When a Zn atom (bonded to 4 O; 2.72 Å from the defect) at an O vacancy (charge +2; the missing O was bonded to 3 In; nearest metals In at 2.2 Å, In at 2.5 Å, Ga at 2.7 Å, Zn at 2.7 Å and Zn at 2.8 Å) in amorphous InGaZnO_x (In/Ga/Zn molar ratio 2/1/1) is calculated with HSE06 on r²SCAN geometries (remark: such values missed their lab check; a learned potential made the glass; includes a lasting rearrangement of the glass), the ⁶⁷Zn quadrupole coupling constant (C_Q) is 28.3 MHz.
When a $\mathrm{V_{Si}}$ center in Hf$_2$Si [I4/mcm] is calculated with PBEsol + transition-state theory with r²SCAN vibrations (remark: the same calculation in r2SCAN missed its lab check on diffusion in compounds; a lower path may exist), the log10 of the defect diffusivity in the basal plane in cm²/s at 300 °C is -55.0.
We ran r²SCAN on Cl interstitial in amorphous In-Ga-Zn-O (In:Ga:Zn = 4:1:1) (charge -1, as a chloride ion, with Cl bonded to Zn at 2.43 Å, In at 2.49 Å, In at 2.70 Å, In at 2.97 Å) (remark: a learned potential made the glass) and found that its ω$_{max}$ of the defect (harmonic, host fixed) is 291 cm⁻¹ and its net charge on that Cl (Bader partitioning) is -0.67 e.
We ran PBE0-D3(BJ)//ωB97X-D3(BJ) on gas-phase negative ion formation via e⁻ + TiF$_3$(NH$_3$) → TiF$_2$(NH$_3$)⁻ + F (remark: not checked against measurements) and found that its thermodynamic energy threshold E$_{thr}$ at 0 K is 5.59 eV.
When Sn on Zn's site next to a vacancy of Zn in wurtzite ZnO [P63mc] (charge +1, spin 1/2, about C1 symmetry, nucleus: Zn with 4 O at 1.93 to 2.01 Å, 2.01 Å from the atom with the most spin) is calculated with r²SCAN on HSE06 geometries, the zinc-67 nuclear quadrupole coupling constant (NQCC) is 11.1 MHz and the spin density integrated over the atom's Voronoi cell is 0.014 electrons.
When the reaction CH$_3$C(O)OOH + SiH$_2$(GeH$_3$)$_2$ → CH$_3$COOH + SiH$_2$(GeH$_3$)(OGeH$_3$) in aqueous solution (undissociated molecules at 1 mol/L in pure water, no explicit solvent) is calculated with ωB97M-V/SMD//B3LYP-D4 (remark: checked against only a few measurements), the Gibbs free energy of reaction at 25 °C is -421.6 kJ mol⁻¹ and the electronic reaction energy is -426.3 kJ mol⁻¹.
When the surface reaction CH$_3$O_ads → CH$_3$_ads + O_ads on Ti$_5$Si$_3$(0001), Si/Ti termination is calculated with r²SCAN+rVV10//rev-vdW-DF2 (remark: the same calculation in rev-vdW-DF2 missed its lab check; run without spin, with rev-vdW-DF2's change with spin added; the program warned about an electronic state), the forward barrier E$_a$,fwd, referenced to the adsorbed reactant is 0.99 eV.
When the surface reaction MoO(OH)Br$_2$_ads → MoO$_2$Br$_2$_ads + H_ads on single-crystal Mo(111) is calculated with optB88-vdW//rev-vdW-DF2 (remark: this method puts whole depositions too far uphill), the Δ$_r$E for separately adsorbed species is -0.93 eV.
When gaseous WOF4 (name: tetrafluorooxotungsten) is calculated with ωB97M-V//ωB97X-D3(BJ), the weight of W-centered 5d orbitals in the relaxed anion's excess-electron orbital is 71 %, the weight of F-centered 2p orbitals in the relaxed anion's excess-electron orbital is 23 %, the excess-electron orbital weight outside the occupied free-atom shells (relaxed anion) is 6 % and the √⟨r²⟩ of the excess-electron orbital at the anion's equilibrium structure is 1.3 Å.
We ran r²SCAN+rVV10 on Ti-doped polar orthorhombic Hf$_{0.5}$Zr$_{0.5}$O$_2$ (Pca2₁) with Ti on 25% of cation sites (stress-free, one quasi-random Hf12Zr12Ti8O64 cell, uniform polarization reversal with oxygen crossing the cation planes, through Pbcm) (remark: this method missed its lab check; real films switch at far lower fields) and found that its intrinsic coercive field for forward switching, from the steepest slope of the energy path is 12.5 MV/cm and its intrinsic coercive field from the maximum slope of the switching path, backward is 12.5 MV/cm.
We ran CCSD(T)//ωB97X-D3(BJ) on the gas-phase conversion of B(CH$_3$)$_3$ to BCl(CH$_3$)$_2$ via protonolysis by HCl with release of CH$_4$ and found that its heat of reaction ΔH at 298 K is -97.4 kJ mol⁻¹.
When the reaction Al(CH2CHCH2)(N(CH3)2)2* → Al(N(CH3)2)2* + CH2CHCH2* on Al/Rh-terminated RhAl(110) is calculated with RPBE//rev-vdW-DF2 (remark: this method puts whole depositions too far uphill), the Δ$_r$E for separately adsorbed species is -0.50 eV.
We ran ωB97M-V//r²SCAN+rVV10 on the reaction [C4H10O3P]* + Mo(CO)6 → [C4H10O3P]Mo(CO)5* + CO at a full inhibitor layer of butylphosphonic acid (bound by BuPO3H2 + OH* → PC4H10O3* + H2O; 5.4 per nm²) on amorphous Al$_2$O$_3$ with 7.2 OH/nm² (1.11 nm² cell) (remark: not checked against measurements; a higher saddle may lie on the way; from a constrained structure, not a true saddle; one patch of a glass that a learned potential made; the constraint may raise the top; the reference layer relaxed to a lower form; the slab has a lower form) and found that its transition-state energy relative to the separated reactants is 1.67 eV and its activation barrier relative to the adsorbed state is 2.19 eV.
When a Si dangling bond (backed by two Si and one Ge, a centre of the Pb family) near the interface of SiO2 on Si0.75Ge0.25(001) strained to Si (0.9 Å into the Si0.75Ge0.25 from interface 1, total charge -1, reaction: Si-H → H in one of that atom's back bonds) is calculated with r²SCAN + harmonic transition-state theory (remark: one path at one site in one model; a carrier stays in the bands, so the reacting atoms have another charge; only H's modes are counted, with one too many at the saddle; no tunnelling; the same calculation in HSE06 missed its lab check), the factor by which the forward reaction is faster with hydrogen than with deuterium at 125 °C is 1.0 and the factor by which the forward reaction is faster with hydrogen than with deuterium at 400 °C is 1.0.
We ran harmonic transition-state theory on rev-vdW-DF2 on the reaction Al(CH3)* → Al* + CH3* on Al-terminated Al3Ti(110) (remark: this method missed its lab check on barriers) and found that its log₁₀ of the forward rate constant k$_f$ (s⁻¹) at 200 °C is 0.7, its log₁₀ of the forward rate constant k$_f$ (s⁻¹) at 300 °C is 2.7, its log₁₀ of the forward rate constant k$_f$ (s⁻¹) at 400 °C is 4.1 and its log10 of the reverse reaction rate per site in s⁻¹ at unit coverages and 300 °C is 7.4.
When the NbOI$_2$-type NbOBr$_2$ monolayer (at +4% strain along the metal-oxygen chain axis with the other axis held, in a form with no polar shift, on the polar form's lattice) is calculated with PBEsol (remark: not checked against measurements), the relative energy (polar phase set to zero) is 310.82 meV per 8-atom cell.